DFT results

According to r²SCAN+rVV10 with HSE06 band edges, a phosphorus-on-sulfur substitution in antimony(III) sulfide [C2/m] (4i site at (0.29, 0, 0.37), under the growth conditions most favorable for the defect) (remark: further charges may be stable) has an energy of defect formation with the Fermi level at the gap centre of 1.08 eV.